Calculated properties

| Compound | Symmetry | System | Method | Result |
|---|---|---|---|---|
| MgSeO3 | Pnma | - | PBEsol | cell volume per atom 11.2 Å³ per atom |
| α-NaVO3(110) surface | - | 13.8 Å thick film | r2SCAN | E_vac − E_CBM 4.04 eV |
| HfPt8(100) surface | I4/mmm, tetragonal | 12.6 Å thick film | r2SCAN | electronic density of states near the Fermi level (within about 0.2 eV) 1.048 states/eV per atom |
| CaHgI2(11-20) surface | R-3m, rhombohedral | 19.7 Å thick film | PBEsol | E_vac − E_CBM 2.60 eV |
| TiAl2 | C2/m | Pb substituting for Ti, 1 in 18 | r2SCAN | a 12.15 Å; cell parameter along the b axis 3.940 Å; lattice constant c 4.005 Å; average nearest-neighbor distance at the 12-coordinate dopant site 2.915 Å; change in average atomic volume 1.700 % |
| VW2GeSi5(010) surface | Fmm2, orthorhombic | 6.8 Å thick film | SG4 | electronic density of states near the Fermi level (within about 0.2 eV) 0.675 states/eV per atom |
| MgYPd5As2 | P4/mmm, tetragonal | - | r2SCAN | single-crystal elastic constant C33 172.8 GPa; single-crystal elastic constant C44 31.16 GPa; Hill-averaged Poisson ratio 0.383; isotropic aggregate VP 4.480 km/s; transverse elastic wave velocity in the polycrystal 1.948 km/s; elastic Debye temperature θD 255.0 K |
| Ag2CdSiSeTe3(010) surface | Cm, monoclinic | 4.4 Å thick film | r²SCAN+D3(BJ) | ionisation energy 5.38 eV |